- bond-breaking step CH₃OH* → CH₃O* + hydrogen adatom on iridium (111) with a preadsorbed CH₂CHCH₂ density of 2.9 nm⁻², surface cell area 1.03 nm²: RPBE//rev-vdW-DF2 (remark: not checked against measurements) reaction energy (each species adsorbed separately) 0.56 eV
- clean GaAs(001)-c(4×4)α, reaction AsH2C(CH3)3(g) → AsHC(CH3)3* + H* (dissociative adsorption; AsHC(CH3)3 goes to the Ga atom and H to the As atom) at the two atoms of one dimer (bare Ga and bare As), the dimer is the middle one of its block, 1.28 nm² cell: HSE06-D3(BJ)//r²SCAN+rVV10 (remark: not checked against measurements) adsorption energy before reaction (negative if bound) -1.37 eV, reaction energy (from the separated reactants to the product) -1.11 eV
- gaseous GaMe2(NiPr2), name: (diisopropylamido)dimethylgallium: G0W0@ωB97X-D3(BJ)//ωB97X-D3(BJ) (remark: not checked against measurements) binding energy of occupied level 20 (counted from the highest, with levels of like energy grouped) 25.1 eV, binding energy of occupied level 21 (counted from the highest, with levels of like energy grouped) 25.2 eV, binding energy of occupied level 22 (counted from the highest, with levels of like energy grouped) 27.3 eV
- Ti [P63/mmc], free-standing 0.51 nm thick (10-10) film, 4 atomic layers, both faces Ti-terminated and cut 0.85 Å above the next layer: RPBE on rescaled r²SCAN geometries (remark: a lower magnetic state may have been missed; functionals differ widely on its moments) largest atomic magnetic moment 0.55 μB, lowest atomic magnetic moment (negative if opposed to the largest) 0.05 μB, net sum of the atomic magnetic moments (per 4-atom cell) 1.20 μB
- P_Si–H complex near the Si(001)/Si₄O₅N₂ interface, 1.0 Å deep in Si, measured from interface 1: r²SCAN (remark: one site in one model; not checked against measurements) binding energy (positive if bound) relative to a free H atom (charge +1 before and after) 1.83 eV, binding energy (positive if bound) relative to a free H atom (charge 0 before and after) 3.01 eV, binding energy (positive if bound) relative to a free H atom (Fermi level at the VBM of Si) 2.17 eV, binding energy (positive if bound) relative to a free H atom (Fermi level at mid-gap of Si) 2.55 eV, binding energy (positive if bound) relative to a free H atom (Fermi level at the CBM of Si) 2.92 eV
- reaction Hf(NH2)Cp2Cl2* → HfCp2Cl2* + NH2* on Hf/N-terminated HfN(100): harmonic transition-state theory on r²SCAN+rVV10//rev-vdW-DF2 (remark: the same calculation in rev-vdW-DF2 missed its lab check on barriers; an adsorbate's ring lies on the surface, and has nearly left its metal) log10 of the forward rate constant in s⁻¹ (200 °C) -5.1, log10 of the forward rate constant in s⁻¹ (300 °C) -1.9, log10 of the forward rate constant in s⁻¹ (400 °C) 0.4
- interstitial O near the interface of SiO2 on the polar faces of GaN, 0.8 Å into the amorphous SiO2 from interface 1, the Ga face, (0001), of GaN against SiO2, bonded to 2 Ga + 1 Si at charge +1, bonded to 1 Ga + 1 Si at charge -2: TASK (remark: one site in one model; the defect moves or rebonds away from this site; the same calculation in HSE06 missed its lab check) effective correlation energy U (charge 0) 1.28 eV, effective correlation energy U (charge -1) 0.29 eV
- ZnInGaO₄ (indium gallium zinc oxide) [R3m, #160], Ga-site B (B_Ga), ordered host, 1×10²⁰ defects per cm³ in charge state 0: r²SCAN + T-matrix and Boltzmann transport (remark: this method missed its lab check; the real, disordered material conducts heat much less well) lattice thermal conductivity at 300 K (along c) 15.5 W/(m K)
- GaN (gallium nitride), Sc–B complex (Sc_Ga–B_Ga), charge +1, Cs symmetry, local vibrational mode: the 2nd highest of 8: PBEsol at r²SCAN's lattice harmonic wavenumber 936 cm-1
- wurtzite ZnO [P63mc], Ru on Zn's site, net spin 0 μB at charge +2 and 1 μB at charge +1, in a metastable form at charge +1: HSE06 + one-dimensional multiphonon theory (remark: a lower electronic state was found; from an extrapolated curve; other routes probably dominate; such values missed their lab check badly, and real capture can be far faster) direct multiphonon capture cross-section at 300 K (electron capture at charge +2) 2.6e-15 cm², direct multiphonon capture cross-section at 150 K (electron capture at charge +2) 3.6e-15 cm², direct multiphonon capture cross-section at 450 K (electron capture at charge +2) 2e-15 cm², direct multiphonon capture coefficient at 300 K (electron capture at charge +2) 6e-08 cm³/s, activation energy of the capture cross-section near 300 K (electron capture at charge +2) -0.01 eV
- amorphous multicomponent oxide with In, Ga and Zn cations in a mole ratio of 1:2:1, Zn atom (bonded to 4 O; 3.59 Å from the defect) at an O vacancy (charge +2; the missing O was bonded to 2 Ga and 1 Zn; nearest metals Ga at 2.5 Å, Zn at 2.7 Å, Ga at 2.7 Å, Ga at 2.9 Å and Ga at 3.1 Å): r²SCAN (remark: such values missed their lab check; a learned potential made the glass) quadrupole coupling C_Q of ⁶⁷Zn -35.7 MHz, field-gradient asymmetry η 0.20
- second transition state in the aqueous cleavage of the Si-O bond of Si-OH at a bridgehead of the cage Si(OSiH2O)3SiH (a cluster model of SiO2) by H3PO4, 3 further explicit waters, etchant at 1 mol/L, associative path; at this point: H transfer: ωB97M-V/SMD//B3LYP-D4 Si-O Wiberg bond order (bond to the leaving group) 0.65, intrinsic atomic orbital charge on the central Si 1.87 e, intrinsic atomic orbital charge on the leaving O -0.77 e
- CH3F adsorbed on Rh(100): rev-vdW-DF2 (remark: this method missed its lab check on binding energies) harmonic free energy of adsorption at 10 Pa (200 °C) 0.74 eV, harmonic free energy of adsorption at 10 Pa (300 °C) 0.93 eV, harmonic free energy of adsorption at 10 Pa (400 °C) 1.12 eV
- vitreous Nb₂O₅, one N2 molecule: r²SCAN+rVV10 (remark: not checked against measurements; a learned potential made the glass; in some cells a lower path may be missing, or the energy may include a settling of the glass) barrier to diffusion (highest point of the easiest path through the glass, relative to the lowest site, median over 5 cells) 2.20 eV, barrier to diffusion with zero-point energy (highest point of the easiest path through the glass, relative to the lowest site, median over 5 cells) 2.23 eV
- the gas-phase protolysis Ti(OH)2I2 + H2O → Ti(OH)3I + HI: transition-state theory with Eckart tunneling on PW6B95-D3(BJ)//ωB97X-D3(BJ) (remark: the same calculation in ωB97M-V missed its lab check on rates) log10 of the rate constant in cm³ molecule⁻¹ s⁻¹ (100 °C, high-pressure limit) -17.1, log10 of the rate constant in cm³ molecule⁻¹ s⁻¹ (200 °C, high-pressure limit) -16.4, log10 of the rate constant in cm³ molecule⁻¹ s⁻¹ (300 °C, high-pressure limit) -15.8, log10 of the rate constant in cm³ molecule⁻¹ s⁻¹ (400 °C, high-pressure limit) -15.5
- β-Ga2O3 [C2/m], Al on Ga's site next to a vacancy of O, on the O site with 3 Ga neighbours at a mean 1.91 Å and the Ga site with 6 O neighbours at a mean 2.00 Å, net spin 1 μB at charge +1 and 0 μB at charge 0, in a metastable form at charge 0: HSE (remark: one charge is never the lowest (negative U); the pair isn't bound at some charges) mass-weighted displacement ΔQ between the charge states (+1/0) 5.57 amu^½ Å, largest displacement of an atom between the charge states (+1/0) 0.57 Å
- amorphous In-Zn oxide (In:Zn = 1:5), Zn atom (bonded to 4 O at 1.93 to 2.01 Å), defect-free, quenched sample 5: r²SCAN with semicore states (remark: such values missed their lab check; a learned potential made the glass) quadrupole coupling C_Q of ⁶⁷Zn -15.1 MHz
- aminated monoclinic HfO₂(001) slab with 3.8 NH₂ and 3.8 OH per nm², both in bridge sites, surface Hf atom (bonded to 5 O and N, and to O of the adsorbate; 1.2 Å below the adsorbate-free surface's top heavy atom) beside intact adsorbed iPrOH, adsorbate coverage of 0.95 per nm²: r²SCAN ΔSCF on r²SCAN+rVV10 geometries (remark: its lab check passed, but had no case like this; the surface is metastable, as it has a lower form; less sure for a transition metal in a compound) core-level Hf 4f7/2 binding-energy shift (relative to the substrate's own line) -0.15 eV, initial-state part of the Hf 4f7/2 shift (relative to the substrate's own line) -0.29 eV, final-state (screening) part of the Hf 4f7/2 shift (relative to the substrate's own line) 0.14 eV
- a single Mn adatom at an A step (with a square microfacet) of Mg(0001): transition-state theory on RPBE with r²SCAN+rVV10's prefactor (remark: the same calculation in r2SCAN+rVV10 missed its lab check on barriers; the adatom is metastable, as it's lower once it enters or rearranges the surface) rate per path of descending the step by a hop (25 °C) 5.3e+08 s⁻¹, rate per path of descending the step by a hop (100 °C) 2.8e+09 s⁻¹, rate per path of descending the step by a hop (250 °C) 1.8e+10 s⁻¹, rate per path of descending the step by a hop (400 °C) 5.1e+10 s⁻¹
- adsorbate-free Ru (0001) facet, C atom (bonded to 4 C; C-C 1.52 to 1.55 Å) of intact adsorbed 2,2,6,6-tetramethyl-3,5-heptanedione (enol), adsorbate coverage of 0.63 per nm²: r²SCAN ΔSCF on r²SCAN+rVV10 geometries (remark: not checked against measurements) core-level C 1s binding-energy shift (relative to C bonded to 4 C in gaseous Hthd, 1.53, 1.53, 1.54 and 1.54 Å from its heavy neighbours, after adding the adsorbate-free surface's work function) -0.81 eV, initial-state part of the C 1s shift (relative to C bonded to 4 C in gaseous Hthd, 1.53, 1.53, 1.54 and 1.54 Å from its heavy neighbours, after adding the adsorbate-free surface's work function) 1.15 eV, final-state (screening) part of the C 1s shift (relative to C bonded to 4 C in gaseous Hthd, 1.53, 1.53, 1.54 and 1.54 Å from its heavy neighbours, after adding the adsorbate-free surface's work function) -1.96 eV
- H:Si₀.₅Ge₀.₅(100)-2×1 with one terminal H on each of the two atoms of every dimer, one impact of a neutral 25 eV Ar atom, straight down the normal, aimed 0.67 Å off the H atom sitting 1.4 Å above the top and 1.18 Å off the Ge atom at the top, slab at 0 K, at the point of strongest force on the projectile: r²SCAN+rVV10 on r²SCAN geometries (remark: not checked against measurements; one trajectory, not a mean) potential energy (relative to the slab at rest and the projectile far away) 9.38 eV
- hydroxylated α-Al₂O₃(0001) with a bridging OH density of 15.3 nm⁻², band of the O-H stretch of OH bonded to two Al (the higher in wavenumber of 2 such; 3 modes per cell) at the reacting site before the step O-H* + Si(nPr)Cl3 → O-Si(nPr)Cl2* + HCl, cell area 1.4 nm²: GGA-PBEsol (remark: not checked against measurements; rough, from few k-points) infrared intensity (per cell, summed over both in-plane directions) 14 km/mol
- reaction Mo((CH3)3CN)2(N(CH3)2)2* → Mo((CH3)3CN)2(CH3NCH2)(N(CH3)2)* + H* on Si-terminated tetragonal MoSi2(112) precovered with 3.6 I per nm², surface cell area 1.65 nm²: rev-vdW-DF2 (remark: this method missed its lab check on clean surfaces' barriers) activation barrier from the adsorbed reactant 1.65 eV
- ZrSiO4 [I41/amd], La on Zr's site next to Y on Zr's site, charge 0, spin 1, about C1 symmetry, nucleus: Zr with 8 O at 2.05 to 2.30 Å, 2.12 Å from the atom with the most spin: r²SCAN on HSE06 geometries (remark: the defect's images may have set the spin's place; the isotropic part lacks core polarization; in a test radical the isotropic part was over 25% off the all-electron value) axial ⁹¹Zr hyperfine coupling b (A∥ = a + 2b) 0.23 MHz